Computed values

r²SCAN predicts that Ac2FLa6NO10 (P2/m) has a bulk modulus B of 111 GPa.
r²SCAN predicts that In2Pd11Ti7 (P4/mmm) has a G of 39 GPa and an E-modulus of 107 GPa.
G₀W₀@r2SCAN (with r2SCAN's spin-orbit coupling added) predicts that AgIn(CO3)2 (R-3) has a calculated Eg^dir (G0W0+SOC) of 4.96 eV and a calculated difference between the direct and fundamental band gaps (G0W0+SOC) of 0.00 eV.
r²SCAN predicts that Al5Mn4Pb (P4/nmm) has a magnetization M of 0.0 μ_B/atom.
a search for hops corrected in HSE06 (with a learned potential, which alone relaxed some or all structures) gives O4SnZr (Cmmm) (ion: O, by: vacancy, directions: 1) (remark: here with no correction for the supercell's size) a V_O hopping barrier E_mig for the easiest percolating pathway at the HSE06 level of 1.31 eV.
r²SCAN predicts that BaSr4O5 (R-3m) has an average volume per atom of 18 Å3/atom.
r²SCAN gives HgSSeZn (R3m) a heat of formation of -0.5 eV atom⁻¹.
r²SCAN gives CsNb16Sb8Ta28 (P4/mmm) a mass density of 10.91 g/cm^3, a cohesive energy per atom of 6.64 eV atom⁻¹ and a DOS at the Fermi level of 0.955 per eV per atom.
r²SCAN gives Ag25Bi3O18 (P-3) a heat of formation of -0.4 eV atom⁻¹.
r2SCAN+rVV10 gives Ni4GaGeSi2 (Pm) a G of 74 GPa and an E-modulus of 193 GPa.
r²SCAN predicts that N12OP6Zn4 (I-43m) has a bulk modulus B of 169 GPa.
r²SCAN gives Br3SbSr3 (Pm-3m) a magnetization M of 0.0 μ_B/atom.
HSE predicts that AgZnGaTe3 (Cm) has a calculated Eg (direct) of 0.98 eV.
r2SCAN+rVV10 gives arsenic monoxide (P21/c) a calculated band gap of 0.5 eV.
r²SCAN gives B2InO6Rh (R-3) a bulk modulus B of 198 GPa.
r2SCAN+U gives Fe5O7 (Cm) a maximum on-site magnetic moment of 3.92 Bohr magnetons, a saturation magnetisation μ_0M_s of 0.40 T and an energy gain of the FM state over the most stable alternative spin configuration of -116 meV per magnetic atom.
HSE gives Sr2Nb2SiO7 (Pmc21) a calculated Eg (direct) of 1.82 eV.
r²SCAN gives Cs3VO4 (Pnma) a magnetization M of 0.0 μ_B/atom.
r2SCAN+rVV10 predicts that Cd3Cs2S4 (Pnma) has a bulk modulus B of 29 GPa.
r²SCAN predicts that a neutral vacancy on the Nb sublattice in Ca7GeMn8Nb8O48Y8 (P1) (niobium-rich environment) has an E_form of 4.8 eV.
r²SCAN predicts that AlAuPd2 (I4/mmm) has an average volume per atom of 15 Å3/atom.
r²SCAN predicts that Co3Ge6IrTe2 (P1) has a mass density of 8.25 g/cm^3, an E_compound − E_competing phases of 120 meV per atom, a cohesive energy per atom of 4.17 eV atom⁻¹ and a DOS at the Fermi level of 0.12 per eV per atom.
HSE gives CdMnSiO5 (C2/c) a calculated Eg (direct) of 3.47 eV.
r²SCAN gives Pt4Cu3Sb (R-3m) a heat of formation of -0.1 eV atom⁻¹.
HSE06+D3 predicts that Cs6Sb2Se7 (P21) has an average volume per atom of 40 Å3/atom.
r²SCAN predicts that the AsBa6H6I3(0001) surface (R-3m) (remark: may be polar) has a specific surface energy of 0.8 J m-2.
r²SCAN predicts that AsGaSe (P3m1) has a G of 14 GPa and an E-modulus of 34 GPa.
r2SCAN+rVV10 predicts that the BaBi2Mn2(1 0 3) surface (I4/mmm) has an ionization potential (IP) of 3.9 eV.
r²SCAN predicts that the C3NbV5(0 1 0) surface (C2/m) has a specific surface energy of 2.8 J m-2.
r²SCAN gives AuPd2Y5 (P4/ncc) a mass density of 7.06 g/cm^3, an E_compound − E_competing phases of 27 meV per atom, a cohesive energy per atom of 4.73 eV atom⁻¹ and a DOS at the Fermi level of 0.79 per eV per atom.
HSE gives B2Ba2CaO6 (C2/m) a calculated Eg (direct) of 5.89 eV.
r2SCAN+rVV10 predicts that the Al2Se4Ta(01-13) surface (P-3m1) has a specific surface energy of 0.1 J m-2.